Relaxed structures from a DFT study of a free-standing (001) film of 4 cation layers cut from antipolar orthorhombic (Pbca) ZrO2; indexed on a 10.1 × 5.3 × 5.1 Å cell, bare

They can include metastable forms, forms that only their symmetry keeps from distorting, and reference structures, such as a clean host or a free molecule. Many lattices were held, and may come from another functional. Learned potentials proposed many of the starting structures, and made any amorphous part.

A film (32 O and 16 Zr atoms), relaxed in r2SCAN+rVV10:
48
Lattice="5.2627 0 0 0 10.0684 0 0 0 24.2" pbc="T T F"
O 4.521 6.795 6.999
O 4.693 9.664 7.134
O 1.622 4.609 7.204
O 3.933 2.363 7.315
Zr 3.596 8.217 7.934
Zr 0.491 5.842 8.207
Zr 4.95 1.073 8.416
Zr 2.786 3.529 8.368
O 1.953 7.192 8.759
O 1.363 2.224 9.128
O 4.308 4.691 9.157
O 3.66 9.776 9.484
O 4.428 7.326 9.623
O 1.013 9.872 9.647
O 1.584 4.811 9.927
O 3.956 2.269 10.022
Zr 2.384 0.969 10.636
Zr 2.729 6.371 10.655
Zr 5.253 3.759 10.932
Zr 5.14 8.819 10.936
O 1.128 7.272 11.527
O 4.048 5.199 11.698
O 1.432 2.397 11.9
O 3.937 0.183 12.007
O 1.322 9.887 12.193
O 3.828 7.673 12.301
O 1.214 4.871 12.502
O 4.132 2.798 12.673
Zr 0.12 1.251 13.265
Zr 0.008 6.311 13.268
Zr 2.532 3.699 13.545
Zr 2.876 9.101 13.564
O 1.304 7.801 14.179
O 3.676 5.259 14.273
O 4.246 0.198 14.553
O 0.832 2.744 14.578
O 1.6 0.293 14.716
O 0.953 5.379 15.043
O 3.896 7.846 15.073
O 3.308 2.878 15.442
Zr 2.474 6.541 15.832
Zr 0.31 8.996 15.784
Zr 4.769 4.228 15.993
Zr 1.664 1.853 16.266
O 1.327 7.707 16.886
O 3.638 5.46 16.997
O 0.568 0.406 17.066
O 0.74 3.275 17.201
